DFT results

| Crystal | Space group | Case | Theory | Result |
|---|---|---|---|---|
| Ge3Si | R3m | (11-20) surface, 9.9 Å film, hydrogen-capped | GGA-PBEsol | E_surf with the bulk solid and H2 molecules as reference states 0.322 J m⁻² |
| ScInN2 | P3m1 | (11-20) surface, 3.6 Å film | r²SCAN | surface energy per unit area 1.48 J m⁻² |